According to rev-vdW-DF2, tetragonal Ba₃O₂ (P4/nmm) has a density of 5.47 g/cm³, an energy above competing phases of 59 meV/atom and a states at Fermi level of 0.43 per eV per atom. At the r²SCAN level, rhombohedral CeCmO₄ (R-3m) shows a density of 9.39 g/cm³, an energy above competing phases of 9 meV/atom and a cohesive energy of 6.55 eV/atom. At the r2SCAN+rVV10 level, orthorhombic CsGaSb₂ (Pna2₁) shows a density of 4.95 g/cm³, an energy above competing phases of -9 meV/atom and a cohesive energy of 2.80 eV/atom. According to GGA-PBEsol, tetragonal Cu₂Ga₄Bi (I4/mmm) has a density of 8.06 g/cm³, an energy above competing phases of 69 meV/atom and a states at Fermi level of 0.31 per eV per atom. According to r2SCAN+rVV10, cubic AgTe (Fm-3m) has a density of 8.07 g/cm³, an energy above competing phases of 37 meV/atom, a cohesive energy of 2.86 eV/atom and a states at Fermi level of 0.51 per eV per atom. Measurements on AgTe (empressite, Pnma) find a density of 7.61 g/cm³. At the r2SCAN+rVV10 level, orthorhombic CsBaSb (Pnma) shows a density of 4.59 g/cm³, an energy above competing phases of -45 meV/atom and a cohesive energy of 2.94 eV/atom. At the r²SCAN level, monoclinic Sr₂Pb (C2/m) shows a density of 5.55 g/cm³, an energy above competing phases of 37 meV/atom, a cohesive energy of 2.82 eV/atom and a states at Fermi level of 0.03 per eV per atom. According to r2SCAN+U, FeMoO3 (R32) has a density of 5.99 g/cm³ and an energy above competing phases of 17 meV/atom. At the DFT-LDA level, tetragonal Pd₂Zn (I4/mmm) shows a density of 11.38 g/cm³, an energy above competing phases of 11 meV/atom and a states at Fermi level of 0.31 per eV per atom. According to r2SCAN+U, BaMn2(AsO4)2 (R-3) has a density of 4.94 g/cm³. At the r2SCAN+U level, trigonal SrMn₂O₃ (P-3m1) shows a density of 5.32 g/cm³. At the r²SCAN level, cubic zirconium pyrovanadate (Pa-3) shows a density of 2.86 g/cm³, an energy above competing phases of -43 meV/atom and a cohesive energy of 6.37 eV/atom. As measured, it has a density of 3.0223 g/cm³ (cubic, ceramic, 300 K, XRD Rietveld refinement). According to r²SCAN, monoclinic YTiO₃F (C2/m) has a density of 4.16 g/cm³, an energy above competing phases of 38 meV/atom and a cohesive energy of 6.78 eV/atom. According to r²SCAN, orthorhombic VB₄ (Pnnm) has a density of 4.00 g/cm³, an energy above competing phases of 144 meV/atom, a cohesive energy of 6.21 eV/atom and a states at Fermi level of 0.31 per eV per atom. According to r²SCAN, tetragonal Li₂WSiN₄ (I-4) has a density of 5.14 g/cm³, an energy above competing phases of 29 meV/atom and a cohesive energy of 5.32 eV/atom. According to r2SCAN+rVV10, orthorhombic Cd₂SbI (Pna2₁) has a density of 5.32 g/cm³ and a cohesive energy of 2.00 eV/atom. At the r2SCAN+rVV10 level, rhombohedral Rb₄ZnP₂ (R-3m) shows a density of 2.97 g/cm³, an energy above competing phases of -83 meV/atom and a cohesive energy of 2.22 eV/atom. According to optB86b-vdW, rhombohedral Mg₃Bi₂Sb₂ (R-3m) has a density of 5.40 g/cm³, an energy above competing phases of 151 meV/atom and a states at Fermi level of 0.09 per eV per atom. According to r2SCAN+rVV10, OsTeSe (P21/c) has a density of 10.98 g/cm³, a cohesive energy of 4.72 eV/atom and a states at Fermi level of 0.049 per eV per atom. According to r²SCAN, monoclinic BiHgZnBF₄ (C2) has a density of 5.26 g/cm³, an energy above competing phases of 72 meV/atom and a cohesive energy of 3.68 eV/atom. At the r2SCAN+U level, tetragonal ZnMoO₂ (P4₂/mmc) shows a density of 6.14 g/cm³ and an energy above competing phases of 148 meV/atom. According to r2SCAN+rVV10, orthorhombic Li₂BeSe₂ (Ibam) has a density of 3.55 g/cm³, an energy above competing phases of 75 meV/atom and a cohesive energy of 3.66 eV/atom. According to r²SCAN, BeGa2O4 (R-3) has a density of 4.53 g/cm³, an energy above competing phases of 14 meV/atom and a cohesive energy of 5.30 eV/atom. At the r2SCAN+rVV10 level, monoclinic arsenic(III) telluride (P2₁/c) shows a density of 5.60 g/cm³, an energy above competing phases of 35 meV/atom and a cohesive energy of 2.70 eV/atom. As measured, As2Te3 (P21/c) has a density of 6.1 g/cm³. As measured, As2Te3 (C2/m) has a cohesive energy of 2.64 eV per atom (heats of formation). At the GGA-PBEsol level, rhombohedral AlTi₄Si₂N₈ (R3m) shows a density of 4.34 g/cm³, an energy above competing phases of 72 meV/atom and a states at Fermi level of 0.21 per eV per atom. At the r2SCAN+rVV10 level, tetragonal Zn₆As₂Se₃ (I-4m2) shows a density of 5.55 g/cm³, an energy above competing phases of 25 meV/atom and a cohesive energy of 2.73 eV/atom. According to vdW-DF-cx, hexagonal WMoS₄ (P-6m2) has a density of 6.39 g/cm³ and an energy above competing phases of 0 meV/atom. At the r²SCAN level, CrV3N4 (P-6m2) shows a density of 6.50 g/cm³, an energy above competing phases of 81 meV/atom, a cohesive energy of 5.73 eV/atom and a states at Fermi level of 0.37 per eV per atom. According to r2SCAN+rVV10, tetragonal KNaAl₂Te₄ (P4/mcc) has a density of 4.32 g/cm³, an energy above competing phases of 1 meV/atom and a cohesive energy of 3.33 eV/atom. At the r²SCAN level, tetragonal Sr₂HfTa₃O₇ (I4mm) shows a density of 9.22 g/cm³, an energy above competing phases of 178 meV/atom, a cohesive energy of 6.94 eV/atom and a states at Fermi level of 0.15 per eV per atom. According to r2SCAN+rVV10, monoclinic SbAsSe₃ (C2) has a density of 5.19 g/cm³, an energy above competing phases of 24 meV/atom and a cohesive energy of 2.98 eV/atom. According to r²SCAN, tetragonal Co₂BeB₂ (P4/mbm) has a density of 6.41 g/cm³, an energy above competing phases of 9 meV/atom, a cohesive energy of 5.38 eV/atom and a states at Fermi level of 0.29 per eV per atom.